Simulation summary

CoFe$_2$ [I4/mmm, No. 139] by r2SCAN+SOC => magnetocrystalline anisotropy (MCA) -0.0027 meV per magnetic atom
FeCoAlGe [F-43m] by r2SCAN+SOC => magnetocrystalline anisotropy (MCA) 0.18 meV per magnetic atom
Pt$_3$PdCo$_2$ [P4/mmm, No. 123] by r2SCAN+SOC => magnetocrystalline anisotropy (MCA) 1.4 meV per magnetic atom, magnetocrystalline anisotropy field μ₀H_A 17 T
Cu$_3$RhNi [Cc, No. 9] by r2SCAN+SOC => magnetocrystalline anisotropy (MCA) 0.021 meV per magnetic atom
Pt$_2$Pd$_3$Fe$_4$ [C2/m, No. 12] by r2SCAN+SOC => magnetocrystalline anisotropy (MCA) 0.75 meV per magnetic atom
MnSi(BO3)2 [R-3] by r2SCAN+SOC => magnetocrystalline anisotropy (MCA) 0.0098 meV per magnetic atom
VBi$_4$Te$_7$ [P-3m1, No. 164] by r2SCAN+SOC => magnetocrystalline anisotropy (MCA) -0.17 meV per magnetic atom
Co$_2$B [I4/mcm, No. 140] by r2SCAN+SOC => magnetocrystalline anisotropy (MCA) -0.18 meV per magnetic atom
SnGaV$_6$ [Pm-3, No. 200] by r2SCAN+SOC => magnetocrystalline anisotropy (MCA) -0.011 meV per magnetic atom
ThCrB4 [Pbam] by r2SCAN+SOC => magnetocrystalline anisotropy (MCA) 0.0042 meV per magnetic atom
InRuCo$_2$N [P4/mmm, No. 123] by r2SCAN+SOC => magnetocrystalline anisotropy (MCA) -0.49 meV per magnetic atom
PtNi$_8$Co$_4$ [C2/m, No. 12] by r2SCAN+SOC => magnetocrystalline anisotropy (MCA) 0.077 meV per magnetic atom
InFeNa$_2$O$_4$ [P2/m, No. 10] by r2SCAN+SOC => magnetocrystalline anisotropy (MCA) 0.098 meV per magnetic atom
PtFe$_5$ [Cmmm, No. 65] by r2SCAN+SOC => magnetocrystalline anisotropy (MCA) 0.049 meV per magnetic atom, magnetocrystalline anisotropy field μ₀H_A 0.57 T